{"compound": "LaTi2Ga2", "space_group": "I4/mmm", "method": "r²SCAN+SOC", "total magnetic moment per atom [μB/atom]": 0.47}
{"compound": "NiCuTe", "space_group": "F-43m", "system": "(001) biaxial strain, ε = -3%", "method": "rMS-RPBEl", "electronic density of states near the Fermi level (within about 0.2 eV) [states/eV per atom]": 0.488, "average band velocity magnitude at EF [10⁵ m/s]": 5.988, "strain energy [meV per atom]": 8.981, "average in-plane stress (tensile positive) [GPa]": -2.280}
{"compound": "Mg3Pt2Ag", "space_group": "P4/mmm", "method": "SevenNet-l3i5 (machine-learned potential)", "V/N [Å³/atom]": 16.8}
{"compound": "ordered In0.25Al0.25Ga0.5Te0.25Se0.75", "space_group": "Cm", "system": "(100) biaxial strain, ε = +0.8%", "method": "HSE06+D3(BJ)", "V/N [Å³/atom]": 26.4}
{"compound": "NbIrGe", "space_group": "P-6m2", "method": "HISS+SOC", "electronic density of states near the Fermi level (within about 0.2 eV) [states/eV per atom]": 0.218, "average band velocity magnitude at EF [10⁵ m/s]": 5.459}
{"compound": "ZnLaAg2", "space_group": "R-3m", "method": "HSE06", "C13 [GPa]": 42.03, "C33 [GPa]": 75.09, "C44 [GPa]": 23.16, "Voigt-Reuss-Hill Poisson ratio ν_VRH": 0.331, "longitudinal wave velocity of the polycrystalline aggregate [km/s]": 3.484, "speed of sound (shear waves, polycrystal) [km/s]": 1.752}
{"compound": "LuTi2Ga4", "space_group": "I4/mmm", "system": "+3.6% strain along [001], no Poisson relaxation", "method": "r2SCAN", "remark": "without LO-TO splitting", "highest phonon wavenumber at q = 0 (without LO–TO splitting) [cm-1]": 279}
{"compound": "Rb2ThAu2Te4", "space_group": "C2/m", "system": "on the lattice of K2ThAu2Te4", "method": "r2SCAN", "remark": "doubtful", "static dielectric constant κ": 11.9}